First-principles data

compound, symmetry, case, observed, theory, remark, result
Sc2AlN3, "C2/m, No. 12", -, -, r2SCAN, -, mean atomic volume 10.5 Å3/atom
Ge2Se3S, "C2, No. 5", -, -, PBEsol, -, direction-averaged hole mass mh (harmonic mean) 0.426 m₀; enthalpy of mixing ΔH_mix from the I-42d end members GeSe2 and GeS2 2.702 meV/atom
Hf3N2, "R3m, No. 160", -, -, PBE, -, mean atomic volume 14.1 Å3/atom
Mg2ZnO3, "Immm, No. 71", "(001) surface plane, slab thickness = 4.5 Å", -, rigid-ion Morse (force field), -, E_surf 2.03 J/m^2
Cu3Zn2Pd, P-3m1, -, -, PBE, doubtful: it includes the strain energy of another functional's geometry, enthalpy of mixing ΔH_mix from the Pm-3m end members CuZn and CuPd -65.69 meV/atom
MgO, Fm-3m, -, "band gap 7.7 eV (direct, optical)", PBE+D3, -, calculated bandgap energy 4.78 eV
211 MAX phase Zr2AlC, -, "(11-20) surface plane, slab thickness = 4.9 Å", -, PET-MAD-S 1.6 (machine-learned potential), -, E_surf 2.18 J/m^2
PdPtSi2, "Pmn21, No. 31", -, -, PBE, -, average DOS within approximately ±0.2 eV of the Fermi level 0.273 states/eV per atom
TiSi, Cmmm, "(010) surface, 8.3 Å film", -, r2SCAN, -, average nearest-neighbor distance 2.630 Å; slab thickness between the outermost nuclei 6.203 Å; closest atom–atom distance 2.629 Å
SnSiGe2, P-4m2, "neutral Sn-on-Ge antisite, 32-atom cell, from the pure elements", -, r2SCAN, -, formation energy 0.30 eV
Sn4S6TeSe, "R3m, No. 160", -, -, PBEsol, -, mean atomic volume 24.8 Å3/atom
ZrSnGeSi3N8, "Pm, No. 6", -, -, PW91, -, enthalpy of mixing ΔH_mix from the Pm end members Sn2GeSi3N8 and Zr2GeSi3N8 7.049 meV/atom
Sn5Ge3Si2, "Cm, No. 8", "Sb_Sn (next to 4 Sn), 1 out of 15", -, SCAN, doubtful: it includes the strain energy of another functional's geometry, energy of substitution 0.38 eV
matlockite-type CaHBr, -, "atomically thin sheet, 2L", -, PBE, -, EA 2.80 eV
Co2ZrSi2, "I4/mmm, No. 139", "(100) surface plane, slab thickness = 3.7 Å", -, vdW-DF2, doubtful: it includes the strain energy of another functional's geometry, E_surf 1.99 J/m^2
Sn3GeO8, "Cmmm, No. 65", -, -, r2SCAN+D3(BJ), -, calculated largest eigenvalue gap in the neighborhood of the Fermi level 1.622 eV; calculated electronic gap between occupied and empty levels 1.622 eV